Compound; Symmetry; Case; observed; Method; Remark; Result
rock salt GaP; Fm-3m; -; -; r2SCAN+SOC; -; "D(E) averaged from about 0.2 eV below to about 0.2 eV above EF 0.510 states/eV per atom; ⟨vF⟩ 8.109 10⁵ m/s"
ScSiGe; Cmcm; -; -; MS1; doubtful; D(E) averaged from about 0.2 eV below to about 0.2 eV above EF 0.349 states/eV per atom
AlB2; P6/mmm; +2% [1-100] uniaxial strain, lateral dimensions fixed; -; HSE12; -; "D(E) averaged from about 0.2 eV below to about 0.2 eV above EF 0.100 states/eV per atom; energy difference ΔE with respect to the unstrained lattice 6.415 meV atom⁻¹; uniaxial normal stress (compression negative) 12.27 GPa"
Nb4SiC5; R3m; -; -; LAK; -; D(E) averaged from about 0.2 eV below to about 0.2 eV above EF 0.593 states/eV per atom
Rb2NbCl6; Fm-3m; same cell size and shape as Rb2NbBr6; -; rSCAN; -; D(E) averaged from about 0.2 eV below to about 0.2 eV above EF 1.423 states/eV per atom
Mg2NiGaO6; R3; -; -; DFT-r2SCAN; -; "D(E) averaged from about 0.2 eV below to about 0.2 eV above EF 0.495 states/eV per atom; electron spin polarization in an energy window around EF -96.51 %; maximum spin magnetic moment on a single atom 0.169 μ_B"
ζ′-Au5Sn; -; (0001)-plane biaxial strain: +3%; -; DFT-PBEsol; doubtful: the k-mesh, or the interpolation on it, may be too coarse; "D(E) averaged from about 0.2 eV below to about 0.2 eV above EF 0.338 states/eV per atom; energy difference ΔE with respect to the unstrained lattice 14.97 meV atom⁻¹"
PrNiSi; P4/nmm; -; -; DFT-PBEsol; -; "D(E) averaged from about 0.2 eV below to about 0.2 eV above EF 2.378 states/eV per atom; electron spin polarization in an energy window around EF 72.24 %; maximum spin magnetic moment on a single atom 1.965 μ_B"
TiWRu3Co3; P-4m2; (100)-plane biaxial strain: +1%; -; DFT-PBEsol; -; "D(E) averaged from about 0.2 eV below to about 0.2 eV above EF 1.092 states/eV per atom; energy difference ΔE with respect to the unstrained lattice 2.462 meV atom⁻¹; half-trace of the in-plane stress tensor (compression negative) 3.100 GPa"
Pd7Al; I4/mmm; (001)-plane biaxial strain: -0.8%; -; DFT-PBEsol; -; "D(E) averaged from about 0.2 eV below to about 0.2 eV above EF 1.107 states/eV per atom; half-trace of the in-plane stress tensor (compression negative) -1.492 GPa"
CoIrNiSi6; P3m1; -; -; DFT-r2SCAN; -; D(E) averaged from about 0.2 eV below to about 0.2 eV above EF 0.225 states/eV per atom
Cu2SnTe3; Imm2; (010)-plane biaxial strain: +1.5%; -; DFT-r2SCAN; -; "D(E) averaged from about 0.2 eV below to about 0.2 eV above EF 0.113 states/eV per atom; energy difference ΔE with respect to the unstrained lattice 3.900 meV atom⁻¹; half-trace of the in-plane stress tensor (compression negative) 1.417 GPa"
URh2Si2; P4/nmm; -; URh2Si2 (ThCr2Si2 type, I4/mmm): ordered moment = 1.95 μB (for U); PBEsol+SOC; -; "D(E) averaged from about 0.2 eV below to about 0.2 eV above EF 1.422 states/eV per atom; maximum spin magnetic moment on a single atom 0.866 μ_B; maximum absolute local orbital moment 1.480 μ_B"
WIrCoCu; F-43m; -; -; DFT-HSE06; -; "D(E) averaged from about 0.2 eV below to about 0.2 eV above EF 0.431 states/eV per atom; electron spin polarization in an energy window around EF 70.07 %; maximum spin magnetic moment on a single atom 1.704 μ_B"
NpTe; Fm-3m; -; -; DFT (LDA); -; "D(E) averaged from about 0.2 eV below to about 0.2 eV above EF 4.515 states/eV per atom; ⟨vF⟩ 0.766 10⁵ m/s; electron spin polarization in an energy window around EF 88.95 %; polycrystalline shear modulus in the Voigt-Reuss-Hill approximation 31.69 GPa; polycrystalline Young's modulus (Hill) 83.20 GPa; elastic tensor component C11 219.8 GPa"
VRhAu; I4mm; same cell size and shape as NbRhAu; -; revTPSS; -; "D(E) averaged from about 0.2 eV below to about 0.2 eV above EF 0.718 states/eV per atom; ⟨vF⟩ 2.700 10⁵ m/s; electron spin polarization in an energy window around EF 25.19 %; maximum spin magnetic moment on a single atom 0.618 μ_B"
Y4NiGa3; Imm2; same cell size and shape as Y4PtGa3; -; DFT-PBEsol; -; D(E) averaged from about 0.2 eV below to about 0.2 eV above EF 0.856 states/eV per atom
InBi; P4/nmm; -; -; DFT-r2SCAN; doubtful; "D(E) averaged from about 0.2 eV below to about 0.2 eV above EF 0.233 states/eV per atom; ⟨vF⟩ 6.122 10⁵ m/s"
SrRuO3; P63mc; at 20 GPa; -; WC; -; D(E) averaged from about 0.2 eV below to about 0.2 eV above EF 0.663 states/eV per atom
TiAu4; I4/m; +1% uniaxial deformation along [100]; -; DFT-HSE06; -; "D(E) averaged from about 0.2 eV below to about 0.2 eV above EF 0.317 states/eV per atom; energy difference ΔE with respect to the unstrained lattice 0.368 meV atom⁻¹; uniaxial normal stress (compression negative) 0.800 GPa"
Rh5Ni; P4/mmm; -; -; DFT-PBEsol; -; D(E) averaged from about 0.2 eV below to about 0.2 eV above EF 1.465 states/eV per atom
MnFe3B4; Pmm2; -; -; mBEEF; -; "D(E) averaged from about 0.2 eV below to about 0.2 eV above EF 0.415 states/eV per atom; electron spin polarization in an energy window around EF -19.19 %; maximum spin magnetic moment on a single atom 2.458 μ_B"
ZrSnSe2Te2; P-3m1; (0001)-plane biaxial strain: +1.5%; -; DFT (LDA); -; D(E) averaged from about 0.2 eV below to about 0.2 eV above EF 0.304 states/eV per atom
Rh; R-3m; -; -; LAK; -; "D(E) averaged from about 0.2 eV below to about 0.2 eV above EF 1.500 states/eV per atom; ⟨vF⟩ 4.060 10⁵ m/s"
Bi5As4Se; Immm; -; -; r2SCAN-L; -; D(E) averaged from about 0.2 eV below to about 0.2 eV above EF 0.412 states/eV per atom
MgTi3Ru4; R-3m; (0001)-plane biaxial strain: +1%; -; DFT (LDA); -; D(E) averaged from about 0.2 eV below to about 0.2 eV above EF 0.662 states/eV per atom
MnPt7; Cmmm; -; -; mBEEF; -; "D(E) averaged from about 0.2 eV below to about 0.2 eV above EF 1.034 states/eV per atom; electron spin polarization in an energy window around EF 13.10 %; maximum spin magnetic moment on a single atom 4.093 μ_B"
YbCo2Ga2; I4/mmm; (001)-plane biaxial strain: -3%; -; DFT-HSE06; -; D(E) averaged from about 0.2 eV below to about 0.2 eV above EF 0.576 states/eV per atom
CV2; P-3m1; -2.4% uniaxial deformation along [0001]; -; DFT-r2SCAN; -; "D(E) averaged from about 0.2 eV below to about 0.2 eV above EF 0.438 states/eV per atom; ⟨vF⟩ 2.405 10⁵ m/s; energy difference ΔE with respect to the unstrained lattice 9.120 meV atom⁻¹; uniaxial normal stress (compression negative) -11.43 GPa"
HfOs4Zn2Ge; P4/mmm; -; -; PBEsol+SOC; -; D(E) averaged from about 0.2 eV below to about 0.2 eV above EF 0.828 states/eV per atom
LaZn3Al; I4mm; P = 4 GPa; -; DFT-r2SCAN; -; D(E) averaged from about 0.2 eV below to about 0.2 eV above EF 0.389 states/eV per atom
Ta5Ti3; Im-3m; -; -; r2SCAN+D3(BJ)+SOC; -; D(E) averaged from about 0.2 eV below to about 0.2 eV above EF 1.625 states/eV per atom